interstitial O in a stack with an a-HfO2 dielectric, TaN(001) top and bottom electrodes and 4.8 extra O per nm², interface #1, 2.2 Å from the electrode's outermost atomic layer, 8.0×10¹³/cm² / LAK (remark: one site in one model) / number of Bader electrons that the electrode gains from the defect -1.10 / Bader charge of the O atom -1.28 e
dissociation of adsorbed SiOH into adsorbed OH and Si on Ru(10-11) / optB88-vdW//rev-vdW-DF2 (remark: not checked against measurements) / reaction energy (each species adsorbed separately) 0.45 eV
amorphous mixed oxide of indium, gallium and zinc in the atomic proportions 3:2:1, O atom (bonded to 1 In and 2 Ga; 3.03 Å from the defect) at an O vacancy holding one H (charge +1; as H on metal; the missing O was bonded to 3 In and 1 Ga; nearest metals Ga at 2.1 Å, In at 2.2 Å, In at 2.3 Å, In at 2.6 Å and Zn at 3.6 Å) / HSE06 on r2SCAN geometries (remark: such values missed their lab check; a learned potential made the glass) / quadrupole coupling C_Q of ¹⁷O 6.42 MHz
amorphous Ta2O5 with 4.7 OH per 100 Å² of surface, tetrakis(dimethylamido)hafnium adsorbed on a full inhibitor layer of ethanol (bound by EtOH + OH* → C2H5O* + H2O; 4.7 per nm²), less one molecule per cell,, cell footprint 1.27 nm², gas pressure set to 10 Pa / transition-state theory on r2SCAN+rVV10 (remark: not checked against measurements; one patch of a glass that a learned potential made; the slab has a lower form; with estimated vibrations) / log10 of the equilibrium fractional coverage by the intact molecule, ignoring reactions (250 °C) -3.2
SiCH3 adsorbed on Co/Si-terminated CoSi(100) / r2SCAN+rVV10//rev-vdW-DF2 (remark: the same calculation in rev-vdW-DF2 missed its lab check; the slab's lower magnetic state isn't used) / formation energy (against CH4(g), SiH4(g) and H2(g)) -0.42 eV
TiN(111), with a full layer of NH in the places of the next N, etch step *NH + HCl(g) → Cl (held as an anion, near the surface but with no covalent bond to it) + *NH-H (HCl splitting its H-Cl bond), 0.93 nm² cell / r2SCAN+rVV10 (remark: not checked against measurements; no saddle was found) / activation barrier (from the start of the path) 0.00 eV
TiTaN2 (I41/amd), Co migration by the vacancy mechanism, an ordered alloy, on N's site, paired with a vacancy of N / optB86b-vdW on r2SCAN geometries (remark: the same calculation in r2SCAN missed its lab check) / activation energy of diffusion at a fixed vacancy concentration 2.05 eV
CH3CC adsorbate on the NiAl(110) slab with mixed Al–Ni termination and a pre-existing Al adlayer of 12.8 atoms/nm², 0.94 nm² surface supercell / RPBE//rev-vdW-DF2 (remark: the same calculation in rev-vdW-DF2 missed its lab check on clean surfaces) / formation energy (against CH4(g) and H2(g)) 4.84 eV / change in adsorption energy from the clean surface (positive if weaker) 0.32 eV
clean Si(100)-p(2×2) with buckled dimers, N atom (in C2H6N; bonded to 2 C, and to Si of the surface) of reacted SiH(NMe2)3 (split into C4H13N2Si (on Si) and C2H6N (on Si)), adsorbate coverage of 0.85 per nm² / r2SCAN ΔSCF on r2SCAN+rVV10 geometries (remark: its lab check passed, but had no case like this; other products may be lower) / core-level N 1s binding energy (from the vacuum level of the adsorbate-free surface, calibrated to one measured line) 403.37 eV
Al3Sc (scandium trialuminide) (No. 221), free-standing [111] NW (diameter 0.78 nm), modeled as a periodic Al15Sc5 cell of 20 atoms / r2SCAN (remark: this method missed its lab check on elements' work functions; magnetic here, unlike the bulk, perhaps spuriously) / work function 3.84 eV
diamond (carbon), nitrogen at a substitutional site, charge state q = 0, spin S = 1/2, defect density 1×10²⁰ cm⁻³ / HSE06 (partly with r2SCAN force constants) + T-matrix and Boltzmann transport (remark: the same calculation in r2SCAN missed its lab check; leaves out scattering by the defect's spin or reorientation; from a small supercell, whose images affect the defect strongly) / mean phonon-defect scattering rate (4 THz) 0.095 ns⁻¹ / mean phonon-defect scattering rate (6 THz) 0.53 ns⁻¹ / mean phonon-defect scattering rate (8 THz) 2.0 ns⁻¹ / mean phonon-defect scattering rate (12 THz) 17 ns⁻¹ / mean phonon-defect scattering rate (16 THz) 76 ns⁻¹ / mean phonon-defect scattering rate (24 THz) 64 ns⁻¹
La_W in free-standing monolayer 2H-WS2 / HSE06 (remark: such sites, shapes and spins missed their lab check) / net spin moment (charge -2) 1 μB / distance from the La atom to its nearest neighbour, S (charge -2) 2.70 Å / Bader charge of the La atom (charge -2) 1.58 e
•Si≡C3 defect near the Al2O3/4H-SiC(0001) interface, 0.9 Å into the 4H-SiC from interface 1, the Si face, (0001), of 4H-SiC against Al2O3, total charge 0, reaction: Si• + H2 → Si-H + H / LC-ωPBE (remark: one path at one site in one model; a doubtful saddle; no saddle lies above both ends; the same calculation in HSE06 missed its lab check) / energy of the transition state relative to the neutral dangling bond alone and H2 in the gas 1.12 eV
the gas-phase ligand exchange IrF6 + SiH2Cl2 → IrClF5 + SiH2ClF / ωB97X-D3(BJ) / Ir-F distance (reacting bond in the first reactant) 1.83 Å / Ir-F Mayer bond order (reacting bond in the first reactant) 0.96 / Hirshfeld charge on the Ir in the first reactant 0.87 e / Si-Cl distance (reacting bond in the second reactant) 2.04 Å / Si-Cl Mayer bond order (reacting bond in the second reactant) 1.18 / Hirshfeld charge on the Si in the second reactant 0.35 e
electron-impact dissociative attachment of GaCl2I gas forming GaClI and Cl⁻ / PBE0-D3(BJ)//ωB97X-D3(BJ) (remark: not checked against measurements) / thermochemical threshold energy at 0 K 0.45 eV
amorphous mixed oxide of indium, gallium and zinc in the atomic proportions 5:1:3, O atom (neighbours Ga at 1.87 Å (which has 4 O), Zn at 1.88 Å (3 O), Zn at 1.91 Å (4 O); 2.86 Å from the defect) at an O vacancy (charge +2; the missing O was bonded to 2 In and 2 Zn; nearest metals In at 2.4 Å, Zn at 2.5 Å, Zn at 2.5 Å, In at 2.7 Å and Zn at 3.0 Å) / r2SCAN (remark: such values missed their lab check; a learned potential made the glass) / quadrupole coupling C_Q of ¹⁷O 5.44 MHz / field-gradient asymmetry η 0.38